Compound; Symmetry; Functional; Enthalpy of formation [eV atom⁻¹]
Ba2MoO5 (barium molybdenum oxide); P4mm, No. 99; r2SCAN+U; -2.7
ordered W0.5Mo0.5C; P-6m2, No. 187; r²SCAN; -0.2
intermetallic Pa4Co4InSn3; P-43m, No. 215; r²SCAN; -0.3
KIrTe2 (potassium iridium telluride); P-3m1, No. 164; r2SCAN+rVV10; -0.6